Simulation summary

Task: estimate the r2SCAN result for LiMg3Mn3Ti7N14 in P1, No. 1.
Answer: maximum magnetic moment on an individual atom 3.83 Bohr magnetons, μ_0M 0.00 T, absolute spin polarisation at the Fermi level 0.00 % and magnetic energy difference ΔE = E_other − E_FM (lowest-energy other order) -25 meV per magnetic atom

Q: What does r2SCAN give for LaMo2SbO9 in C2/c, No. 15?
A: The atomic volume is 17 Å^3/atom.